DFT results

We ran DFT (PBEsol) on a neutral aluminum monovacancy in LaYAl2O6 [R32, No. 155] (40 atoms/cell) and found that its total spin magnetic moment of the cell is 2.999 μB and its maximum spin magnetic moment on a single atom is 0.378 μB.
We ran revPBE+D3 on neutral antisite arsenic on the gallium sublattice in GaAs (54 atoms/cell) (remark: doubtful) and found that its total spin magnetic moment of the cell is 0.002 μB.
We ran DFT-LDA on mercury replacing boron (site 2 of 2) in AlB3N4 [P-4m2, No. 115] (16.7% Hg substitution) (remark: doubtful) and found that its total spin magnetic moment of the cell is 0.486 μB and its maximum spin magnetic moment on a single atom is 0.070 μB.
When neutral antisite iron on the copper sublattice in CuFeMn2O6 [R3, No. 146] (40 atoms/cell) is calculated with WC (remark: doubtful: the moment doesn't fit the electron count, so bands are partly filled on this k-mesh), the total spin magnetic moment of the cell is 9.606 μB and the maximum spin magnetic moment on a single atom is 3.679 μB.
When a neutral yttrium monovacancy (site 2 of 3) in B-type Y2O3 (30 atoms/cell) is calculated with r2SCAN meta-GGA, the total spin magnetic moment of the cell is 3 μB and the maximum spin magnetic moment on a single atom is 0.732 μB.
When Ag substituting for Pd in Na2PdC2 [P-3m1] (1 in 6) is calculated with AM05 (remark: doubtful), the total spin magnetic moment of the cell is 0.002 μB and the maximum spin magnetic moment on a single atom is 0.000 μB.
We ran PBE+D3 on nitrogen replacing oxygen (site 2 of 3) in thortveitite-type In2Si2O7 (4.76% N substitution) and found that its total spin magnetic moment of the cell is 1 μB and its maximum spin magnetic moment on a single atom is 0.745 μB.
We ran HSE06 hybrid DFT on a neutral mercury monovacancy in CdHgZnSe3 [Imm2, No. 44] (30 atoms/cell) (remark: doubtful) and found that its total spin magnetic moment of the cell is 2 μB.